crystal; system; theory; remark; initial-state Ga 1s core-level binding energy shift relative to the Ga average in the defect-free film [eV]; initial-state chemical shift of the Ga 1s XPS binding energy from the same atom's defect-free value [eV]
amorphous InGaZnO4; "Ga atom (bonded to 4 O; 2.65 Å from the defect) at interstitial H (charge +1; as a hydroxyl; nearest metals Zn at 2.3 Å, Ga at 2.5 Å, Zn at 2.6 Å, Ga at 2.7 Å and Zn at 3.4 Å)"; r²SCAN; "not checked against measurements; a learned potential made the glass; without the cell's charged background, about 0.2 eV higher per unit of positive charge; with the core hole its sign may differ"; 0.04; 0.24